First-principles data

| Crystal | Space group | Functional | Result |
|---|---|---|---|
| Ca2MnN3 | C2/c | DFT-r2SCAN | Mn 3d PDOS per atom integrated over occupied states 5.1; occupied Mn 3d band center relative to the valence band maximum -4.09 eV; N 2p PDOS per atom integrated over occupied states 4.4; occupied N 2p band center relative to the valence band maximum -3.37 eV |
| monoclinic BiGaAl2Se6 | C2/c | r²SCAN+rVV10 | effective mass of holes at an angle of 21° to [10−1] 1.3 m₀; b-axis hole effective mass 2.5 m₀; effective mass of holes at an angle of 17° to [101] 4.5 m₀ |
| Pd2Zn3Al2 | C2/m | DFT-r2SCAN | Pd 4d PDOS per atom integrated over occupied states 9.4; occupied Pd 4d band center relative to the Fermi level -4.16 eV; Zn 3d PDOS per atom integrated over occupied states 10; occupied Zn 3d band center relative to the Fermi level -8.08 eV; Al 3p PDOS per atom integrated over occupied states 2.6; occupied Al 3p band center relative to the Fermi level -4.36 eV |
| orthorhombic LaMg2Al | Cmcm | DFT-r2SCAN | partial DOS of La 5d states at E_F per eV and La atom 0.73; partial DOS of La 4f states at E_F per eV and La atom 0.047; partial DOS of Al 3p states at E_F per eV and Al atom 0.20 |
| Y2MgIr2 | C2/c | DFT-r2SCAN | DOS at the Fermi level 0.36 per eV per atom |
| tetragonal RhCu5Au4 | P4/mmm | DFT-r2SCAN | elastic constant C11 205 GPa; elastic constant C12 145 GPa; elastic constant C13 158 GPa; elastic constant C33 174 GPa; elastic constant C44 73.5 GPa; elastic constant C66 50.0 GPa |
| K4Y3USe8 | R-3m | r²SCAN+rVV10 | magnetisation μ_0M 0.075 T |
| monoclinic Cu3S2 | Cm | DFT-r2SCAN | ε_1 at 633 nm 3.3; optical dielectric constant (imaginary part, 633 nm) 1.1 |